{"formula": "oxygen vacancy in amorphous indium–gallium–zinc oxide (In:Ga:Zn atomic ratio 2:1:3)", "case": "mean across sites", "xc": "HSE06 (relaxed in HSE06)", "remark": "a learned potential made the glass; not checked against measurements", "lowest single-hop barrier, charge +2, vacancy moving [eV]": 0.61}
{"formula": "hexagonal TaN", "sg": "P-6m2", "case": "Sb diffusion by exchange with a vacancy, Ta-site species + V_Ta pair, chemical-potential range cut off by elemental precipitation or spontaneous vacancies, stability against other compounds not imposed", "xc": "optB86b-vdW on r2SCAN geometries", "remark": "the same calculation in r2SCAN missed its lab check; diffusion in real samples may be far faster", "activation energy of diffusion with equilibrium vacancies, Ta-rich [eV]": 6.89, "activation energy of diffusion with equilibrium vacancies, N-rich [eV]": 4.22}
{"formula": "clean (111) surface of Pt", "case": "reaction CoCp(CO)2 → Co(C5H5)(CO)* + CO* (dissociative adsorption), 1.07 nm² supercell", "xc": "transition-state theory on rev-vdW-DF2//r2SCAN+rVV10", "remark": "r2SCAN+rVV10 missed its lab check on barriers; a structure isn't fully relaxed; its electronic state is in doubt", "log10 k (s⁻¹) for barrier crossing from the adsorbed state, 100 °C": 8.1, "log10 k (s⁻¹) for barrier crossing from the adsorbed state, 200 °C": 9.1, "log10 k (s⁻¹) for barrier crossing from the adsorbed state, 300 °C": 9.8, "log10 k (s⁻¹) for barrier crossing from the adsorbed state, 400 °C": 10.3}
{"formula": "monoclinic ZrO2", "sg": "P21/c", "case": "vanadium-on-Zr substitution, total spin moment of 0 μB in the +1 charge state and 1 μB in the 0 charge state", "xc": "r²SCAN", "ΔQ (+1/0) [amu^½ Å]": 2.95, "maximum atomic displacement between charge states +1 and 0 [angstrom]": 0.31}
{"formula": "Ge", "case": "substitutional Ni impurity (NiGe), charge-state-specific ground-state geometry", "xc": "HSE06", "remark": "the spin is unsure", "ΔV_rel (q = -1, E_F = E_V) [Å^3]": -6.5, "relaxation volume for q = -1, E_F at the CBM [Å^3]": -14.6, "biaxial strain coefficient of the defect formation energy ((001) plane, tensile positive), lowest value over all orientations, charge state -1, Fermi energy at the valence-band edge [meV/%]": -65, "maximum dE_f/dε over defect orientations for biaxial tensile strain in the (001) plane, q = -1, E_F at the VBM [meV/%]": 90, "dE_f/dε for uniaxial stress ∥ [110] (ε > 0 in tension, q = -1, E_F = E_VBM, min. over orientations) [meV/%]": -64, "maximum strain derivative of the defect formation energy over orientations, uniaxial tension along [110], charge state -1, Fermi level at the VBM [meV/%]": 44}
{"formula": "orthorhombic RhSi", "sg": "Pnma", "case": "Pd dissolved, chemical potentials bounded by the elemental phases or spontaneous vacancy formation, competing compounds not considered", "xc": "RPBE on r2SCAN geometries", "remark": "the same calculation in r2SCAN missed its lab check", "activation energy for Si-vacancy-mediated diffusion at equilibrium under Rh-rich conditions, referenced to the most stable site [eV]": 2.16, "equilibrium E_a for Si-vacancy-assisted diffusion from the ground-state site, Si-rich [eV]": 6.90}
{"formula": "reaction Ru(EtCp)2* → Ru(cyclo[C(CHCH3)CHCHCHCH])(EtCp)* + H* on Ru(0001) precovered with 3.8 CO per nm²", "case": "supercell area of 1.59 nm²", "xc": "optB88-vdW//rev-vdW-DF2", "remark": "the same calculation in rev-vdW-DF2 missed its lab check on clean surfaces' barriers", "forward activation barrier from the adsorbed reactant [eV]": 0.52, "transition-state destabilisation relative to the clean surface, both energies referenced to the gas (positive = less stable) [eV]": -0.36}
{"formula": "polar orthorhombic (Pca21) Hf0.5Zr0.5O2", "case": "+2% biaxially strained (011) film, disorder represented by a single Hf16Zr16O64 SQS, concerted polarization flip along the tetragonal pathway", "xc": "r²SCAN", "remark": "not checked against measurements; the tetragonal structure is distorted", "half the switched polarization along c [μC/cm2]": 45.3}
{"formula": "shorted thin-film capacitor of wurtzite-structured AlN(0001) with Ti-terminated TiN(111) as top and bottom electrodes", "case": "8 cation planes thick, rock-salt TiN strained to fit the film, abrupt single-domain model, with 1 N added for each outermost cation at its top interface, polarized toward the top interface", "xc": "r2SCAN+rVV10", "remark": "the same calculation in HSE06 missed its lab check", "n-type SBH (polarization away from the interface) [eV]": 2.19, "electron barrier height for polarization directed toward the interface [eV]": 3.10, "hole Schottky barrier height with polarization pointing away from the interface [eV]": 2.76, "hole barrier Φ_h at the interface with positive bound polarization charge [eV]": 1.85}
{"formula": "the reaction CH3OH* → CH3* + OH* on Rh(111) precovered with 11.9 F per nm²", "case": "1.01 nm² cell", "xc": "rev-vdW-DF2", "remark": "this method missed its lab check on clean surfaces' barriers", "forward activation barrier from the adsorbed reactant [eV]": 2.97, "transition-state energy relative to the separately adsorbed products [eV]": 1.81, "apparent activation barrier, referenced to the gas-phase reactant [eV]": 1.54, "transition-state destabilisation relative to the clean surface, both energies referenced to the gas (positive = less stable) [eV]": 0.36}
{"formula": "monoclinic HfO2", "sg": "P21/c", "case": "cleavage along a (-111) plane decorated with H interstitials, baddeleyite-type, cell axes ordered a < b < c, β = 100°, H density 4.57 nm⁻² or 2 per primitive 2D cell, charge-neutral, split between atomic layers spaced 0.67 Å, O outermost on each side", "xc": "PBEsol on rescaled r2SCAN geometries", "remark": "not checked against measurements", "change in relaxed cleavage energy per hydrogen atom (energy of segregation from the crystal to the cleaved surface, negative means embrittlement) [eV]": -0.81, "change in relaxed work of separation ΔW_sep/W_sep,0 relative to the pure crystal [%]": -25.0, "relaxed W_sep (total for the two surfaces) [J/m^2]": 1.774}
{"formula": "additional palladium atom in the amorphous TiB2 matrix", "case": "largest-void insertion with ionic relaxation, mean of the per-site values", "xc": "PBEsol on r2SCAN geometries", "remark": "the same calculation in r2SCAN missed its lab check; a learned potential made the glass; the glass settled further at some sites; single hops understate the barrier to diffusion", "min E_m (single hop) [eV]": 1.78}
{"formula": "α-cristobalite SiO2(101) slab bearing 4.9 single silanols (≡Si-OH) per square nanometer of surface", "case": "band of the Hf-N stretch of N bonded to two C and Hf (mixed with the rock of CH3 bonded to C; the highest in wavenumber of 3 such; one mode per cell) at the reacting site after the step O-H* + Hf(NEtMe)4 → O-Hf(NEtMe)3* + HNEtMe, 1.6 nm² surface cell", "xc": "rev-vdW-DF2", "remark": "such values missed their lab check in r2SCAN+rVV10; the product may have lower forms", "vibrational frequency in the harmonic approximation [cm^-1]": 562}
{"formula": "intermediate of the gas-phase silylation Ir(acac)(cod) + SiHCl3 → Ir(SiCl3)(cod) + Hacac", "case": "singlet, whose only reacting bonds are the old Ir-O and the new Ir-Si; Hacac: acetylacetone (enol), acac: acetylacetonate, cod: 1,5-cyclooctadiene", "xc": "PW6B95-D3(BJ)//ωB97X-D3(BJ)", "remark": "not checked against measurements", "enthalpy minus the summed enthalpies of the isolated reactants, all at 298 K [kJ/mol]": -80.7}
{"formula": "NO on an initially clean (110) surface of GaAs", "case": "0.74 intact molecules per nm²", "xc": "r2SCAN+rVV10", "Bader net charge on the adsorbed molecule or its fragments [e]": -0.15, "VL shift upon adsorption [eV]": -0.06, "absolute Hirshfeld spin moment of the adsorbate [μB]": 0.90}
{"formula": "scission of the In-O linkage in In(OH)2(H2O)-OGa(OH)2(H2O), a cluster model for an oxide containing In, Ga, Zn or Sn such as IGZO or ITO, by HCl in water", "case": "reactants plus 3 explicit H2O, preformed etchant complex conc. 1 M, incoming group attaches to the metal first", "xc": "ωB97M-V/SMD//B3LYP-D4", "remark": "this method missed its lab check; the metal has fewer neighbors than in many solids, so may react far more easily than its film; the metal may hold too few waters; ωB97M-V's barriers on metals are below measured ones; forms with a further bridge, which can be much lower, were left out", "gas-phase electronic contribution to the activation free energy at 25 °C [kJ/mol]": 10.0, "continuum solvation term of the activation Gibbs energy ΔG‡ at 25 °C [kJ/mol]": 28.0, "zero-point energy contribution to the Gibbs free energy of activation at 25 °C [kJ/mol]": -3.0, "thermal enthalpy component of the free energy barrier at 25 °C [kJ/mol]": -2.7, "−TΔS contribution to ΔG‡ at 25 °C [kJ/mol]": 4.5}
{"formula": "bare rutile TiO2(110)", "case": "surface O atom (bonded to H and 2 Ti; level with the adsorbate-free surface's top heavy atom) beside the adsorbed product of the step H2O → OH* + H* (H2O dissociates at a bond to H), coverage 0.87 per nm²", "xc": "r2SCAN on r2SCAN+rVV10 geometries", "remark": "the product may have lower forms", "ground-state partial charge on O from Bader analysis [e]": -1.26, "final-state Bader charge of O, including the core-hole charge [e]": -0.78}
{"formula": "monolayer HfS2 supported by a polar CuInP2Se6 monolayer", "case": "√3×√3/1×1 supercell, twist angle 30°, polar layer strained to match, its polarization pointing away from HfS2, which is on its Cu-free side", "xc": "rev-vdW-DF2", "remark": "not checked against measurements; sensitive to the choice of valence shells", "interlayer E_bind [meV Å⁻²]": 19.19, "perpendicular distance between facing atomic planes of neighbouring layers [angstrom]": 3.070}
{"formula": "HfS2(P-3m1):Br_S 2.08%, 6.2×10²⁰ cm⁻³", "case": "layered crystal in bulk form, neutral dopant superlattice, r2SCAN+rVV10 cell parameters of the undoped host, SOC excluded", "xc": "r2SCAN on r2SCAN+rVV10 geometries", "remark": "not checked against measurements", "number of conduction electrons per impurity atom": 1}
{"formula": "Si3Ge (P-4m2) with a substitutional O concentration of 7.5×10²⁰/cm³ (2.08% of Si lattice sites)", "case": "ordered alloy host, neutral periodic dopants, site surrounded by 2 Si and 2 Ge, undoped r2SCAN lattice kept, Wyckoff site symmetry mm2, no SOC", "xc": "HSE06 on r2SCAN geometries", "remark": "not checked against measurements; the conduction band edge is ill-defined", "doping-induced shift of the lowest level of the split conduction band edge [eV]": -0.138, "spectral weight of the lowest CBM-derived level [%]": 38, "energy shift on doping of the second-lowest component of the split conduction band minimum [eV]": 0.333, "fraction of conduction-band-edge spectral weight in the second lowest of the split levels [%]": 49}
{"formula": "otherwise H-covered Si(110)", "case": "band of the bend of SiH bonded to Ge and two Si (2 modes per cell) beside the reacting site before the step SiH3CH3(g) → SiH2CH3* + H* (at two bonded surface atoms (bare Ge and bare Ge)), 1.3 nm² cell", "xc": "PBEsol", "intensity-weighted ⟨ν̃_harm⟩ [cm^-1]": 583}
{"formula": "the reactant complex of the gas-phase protolysis MoO2I2 + (CH3)2NNH2 → MoO2(CH3N(CH3)NH)I + HI", "case": "singlet", "xc": "PW6B95-D3(BJ)//ωB97X-D3(BJ)", "remark": "not checked against measurements", "enthalpy minus the summed enthalpies of the isolated reactants, all at 298 K [kJ/mol]": -72.0}
{"formula": "amorphous oxide with a metal composition of In:Ga:Zn = 1:1:4", "case": "Zn atom (bonded to 4 O at 1.92 to 2.05 Å), pristine, quenched model 6", "xc": "r²SCAN", "remark": "such values missed their lab check; a learned potential made the glass", "C_Q (e²qQ/h) of ⁶⁷Zn [MHz]": 20.3, "electric field gradient asymmetry parameter": 0.62}
{"formula": "amorphous In-Zn oxide (In:Zn = 2:1)", "case": "nearest metal to an H on metal at interstitial H (charge -1)", "xc": "HSE06 on r2SCAN geometries", "remark": "such values missed their lab check, which had only other elements; a learned potential made the glass; some sites aren't minima in HSE06; some sites include a lasting rearrangement of the glass; most sites probably have a lower form", "17-site mean of the magnitude of C_Q = eQV_zz/h for In-115 where the atom in question is In [MHz]": 260, "minimum magnitude of the ¹¹⁵In quadrupolar coupling constant C_Q over 17 In sites [MHz]": 158, "max. absolute ¹¹⁵In QCC (C_Q, 17 In sites) [MHz]": 418, "site-to-site variation in the absolute ¹¹⁵In quadrupole coupling constant C_Q (1σ, 17 indium sites) [MHz]": 79, "mean abs(C_Q) of ¹¹⁵In over 3 sites coordinated by 4 O and 1 H [MHz]": 285, "mean abs(C_Q) of ¹¹⁵In over 14 sites coordinated by 5 O and 1 H [MHz]": 255}
{"formula": "4H-SiC", "case": "Pd-on-Si substitution (PdSi), 4H polytype, charge 0, spin 1, on the hexagonal site of Si, about Cs symmetry, nucleus: C with 3 Si at 1.85 Å and 1 Pd at 2.08 Å, 2.08 Å from the atom with the most spin", "xc": "HSE06", "remark": "the ground state is unsure", "¹³C hyperfine tensor eigenvalue with the smallest absolute value [MHz]": 8.18, "middle principal component of the carbon-13 HFC tensor (ordered by magnitude) [MHz]": 11.5, "largest-magnitude principal value of the ¹³C hyperfine tensor [MHz]": 54.1, "part of the ¹³C hyperfine constant a_iso due to core-electron spin polarization [MHz]": -18.1}
{"formula": "cubic Mo3Al", "sg": "Pm-3n", "case": "Mn-on-Mo substitution (MnMo), chemical potentials bounded by the elemental phases or spontaneous vacancy formation, competing compounds not considered", "xc": "r²SCAN", "remark": "not checked against measurements", "Mn impurity formation energy in the Mo-rich limit, referenced to bulk Mn [eV]": 0.69, "Mn impurity formation energy in the Al-rich limit, referenced to bulk Mn [eV]": 0.35}
{"formula": "bare Ir(111)", "case": "band of the bend of CH bonded to two C and Ru (the 6th highest in wavenumber of 6 such; 3 modes per cell) at the reacting site after the step RuCp2 → Ru(C5H5)* + C5H5*, 1.0 nm² cell", "xc": "r2SCAN+rVV10", "remark": "not checked against measurements; the product may have lower forms", "integrated IR absorption intensity per cell, polarised along the surface normal [km/mol]": 27}
{"formula": "cubic Sc2O3", "sg": "Ia-3", "case": "diffusion of interstitial S, path: the lowest for long-range travel, charge +2", "xc": "HSE06", "remark": "not checked against measurements", "migration barrier [eV]": 1.37}
{"formula": "La_Si defect near the polar-face SiO2/4H-SiC interface", "case": "site bound to 4 C in 4H-SiC, 0.9 Å from interface 2, where its (000-1) carbon face meets SiO2", "xc": "r²SCAN", "remark": "one site in one model; includes a wider rearrangement of the stack", "+1/0 CTL referenced to the 4H-SiC VBM [eV]": 0.55, "0/-1 CTL referenced to the 4H-SiC VBM [eV]": 1.56}
{"formula": "reaction H2* + Cl* → HCl* + H* on Si-terminated PtSi(011) (axes b < a < c) precovered with 6.3 Cl per nm²", "case": "supercell area of 1.58 nm²", "xc": "rev-vdW-DF2", "remark": "this method missed its lab check on clean surfaces' barriers; the layer rearranges into a higher form than its reference, and a lower one may exist", "barrier height from the separately adsorbed reactants [eV]": 0.77}
{"formula": "Re on Zr's site in amorphous Zr41Si11N48", "case": "mean over sites", "xc": "RPBE on r2SCAN geometries", "remark": "not checked against measurements; a learned potential made the glass", "formation energy of the substitutional atom, bulk Re and Zr references [eV]": 3.78}
{"formula": "TiN(111), with a full layer of NH in the places of the next N", "case": "O atom (in H2O, which has no bond to the surface; bonded to 2 H; accepting an H bond from N, donating an H bond to O) of reacted H2O2 (split into O (on Ti) and H2O (with no bond to the surface)), coverage 1.08 per nm²", "xc": "PBEsol ΔSCF on r2SCAN+rVV10 geometries", "remark": "not checked against measurements; an idealized termination; other products may be lower; a charge-transfer final state, so the main line may lie higher", "O 1s core-level shift relative to O bonded to H and O in gas-phase H2O2 (adsorbate-free surface's work function added) [eV]": -5.40}